Calculated properties

Within r²SCAN, Cl substituting for Co at the Σ3 (112)[1-10] symmetric tilt grain boundary in fluorite CoSi2 (segregant areal density 0.96 nm^-2) is found to have a minimum Cl–Si separation of 2.18 angstrom, a Q_Bader of solute Cl of -0.96 e and an additional expansion perpendicular to the boundary plane vs. the clean boundary of 0.08 angstrom.